According to PW91, La$_{3}$FeAl$_{2}$O$_{9}$ [P4/mmm] has a mean density of states in a window of roughly ±0.4 eV centred on E$_{F}$ of 0.185 states/eV per atom and a spin polarisation near the Fermi level of -59.72 %.
At the GGA-PBE level, Co$_{2}$Si (dicobalt silicide) [Fm$\bar{3}$m] (FM) (remark: doubtful) shows a mean density of states in a window of roughly ±0.4 eV centred on E$_{F}$ of 1.260 states/eV per atom and a spin polarisation near the Fermi level of -25.36 %.
At the PBE+rVV10L level, Si$_{6}$C$_{5}$Ge [Cm] (+2.4% biaxial strain parallel to (001)) shows a mean density of states in a window of roughly ±0.4 eV centred on E$_{F}$ of 0.077 states/eV per atom.
According to GGA-PBE, Pd$_{2}$Pb [P6$_{3}$/mmc] has a mean density of states in a window of roughly ±0.4 eV centred on E$_{F}$ of 0.698 states/eV per atom.
Measurements on WS2 (P63/mmc) find a Young's modulus of 302.4 GPa (monolayer). According to GGA-PBEsol, WS2 [Fd-3m] has a mean density of states in a window of roughly ±0.4 eV centred on E$_{F}$ of 0.466 states/eV per atom, a Hill shear modulus of 59.45 GPa, a Hill-averaged Young's modulus of 145.8 GPa, a C11 of 163.3 GPa, a C12 of 51.32 GPa and a C44 of 61.89 GPa.
According to PBE+D3(BJ), ordered W$_{0.25}$Mo$_{0.75}$Se$_{0.75}$Te$_{1.25}$ [Pm] has a mean density of states in a window of roughly ±0.4 eV centred on E$_{F}$ of 0.323 states/eV per atom.
At the GGA-PBE level, Ni$_{5}$Cu$_{3}$Al$_{4}$ [P3m1] (P = 20 GPa) shows a mean density of states in a window of roughly ±0.4 eV centred on E$_{F}$ of 0.444 states/eV per atom.
At the DFT-LDA level, SiC (silicon carbide) [P3m1] shows a mean density of states in a window of roughly ±0.4 eV centred on E$_{F}$ of 0.219 states/eV per atom.
At the GGA-PBEsol level, Hf3Ti2WN6 [Pm] shows a mean density of states in a window of roughly ±0.4 eV centred on E$_{F}$ of 0.366 states/eV per atom.
According to GGA-PBE, HfMo$_{2}$N$_{3}$ [P$\bar{6}$m2] has a mean density of states in a window of roughly ±0.4 eV centred on E$_{F}$ of 0.415 states/eV per atom.
At the DFT-LDA level, Ni2PAs [Amm2] (+3% uniaxial strain along [010]) shows a mean density of states in a window of roughly ±0.4 eV centred on E$_{F}$ of 0.561 states/eV per atom.
According to WC, MgMn$_{4}$S$_{6}$ [R$\bar{3}$] (-3.6% biaxial strain parallel to (0001)) has a mean density of states in a window of roughly ±0.4 eV centred on E$_{F}$ of 0.614 states/eV per atom, a spin polarisation near the Fermi level of 0.57 % and a max. atomic spin moment m$_{s}$ of 2.655 μ_B.
At the DFT-LDA level, Co$_{2}$Ni$_{3}$Si$_{10}$ [C2/m] (+1% biaxial strain parallel to (001)) shows a mean density of states in a window of roughly ±0.4 eV centred on E$_{F}$ of 0.197 states/eV per atom.
At the DFT-LDA level, Mg2HgIn2Ga [Pm] (on the lattice of Mg2HgIn2Pb) shows a mean density of states in a window of roughly ±0.4 eV centred on E$_{F}$ of 0.408 states/eV per atom.
According to GGA-PBE, LaIr$_{3}$GeSi [P$\bar{6}$m2] has a mean density of states in a window of roughly ±0.4 eV centred on E$_{F}$ of 0.302 states/eV per atom and an energy relative to the ordered P6/mmm structure of 12.05 meV per atom.
According to GGA-PBEsol, CuMnOS [Pm] has a mean density of states in a window of roughly ±0.4 eV centred on E$_{F}$ of 0.330 states/eV per atom and a max. atomic spin moment m$_{s}$ of 3.668 μ_B.
At the GGA-PBEsol level, Pt8GeSi3 [Pm] shows a mean density of states in a window of roughly ±0.4 eV centred on E$_{F}$ of 0.167 states/eV per atom.
According to DFT-LDA, NbMoReWS$_{8}$ [Pmm2] has a mean density of states in a window of roughly ±0.4 eV centred on E$_{F}$ of 0.350 states/eV per atom.
At the GGA-PBE level, CuIr$_{2}$P$_{2}$I$_{2}$ [F$\bar{4}$3m] (remark: doubtful) shows a mean density of states in a window of roughly ±0.4 eV centred on E$_{F}$ of 0.500 states/eV per atom.
According to PBE+rVV10L, Cu3Au-type NiPt$_{3}$ (-1.2% biaxial strain parallel to (110)) has a mean density of states in a window of roughly ±0.4 eV centred on E$_{F}$ of 1.447 states/eV per atom and a max. atomic spin moment m$_{s}$ of 0.841 μ_B.
At the rev-vdW-DF2 level, ordered TaWSe$_{2.5}$Te$_{1.5}$ [P3m1] shows a mean density of states in a window of roughly ±0.4 eV centred on E$_{F}$ of 0.395 states/eV per atom.
At the SCAN level, Ga [R-3m] shows a mean density of states in a window of roughly ±0.4 eV centred on E$_{F}$ of 0.248 states/eV per atom.
According to r²SCAN, Ge2SbInTe5 [P3m1] (-2.4% biaxial strain in the (0001) plane) has a mean density of states in a window of roughly ±0.4 eV centred on E$_{F}$ of 0.253 states/eV per atom.
According to GGA-PBE, RuIr2TaO8 [Cmm2] has a mean density of states in a window of roughly ±0.4 eV centred on E$_{F}$ of 0.403 states/eV per atom, a spin polarisation near the Fermi level of -3.03 % and a max. atomic spin moment m$_{s}$ of 0.427 μ_B.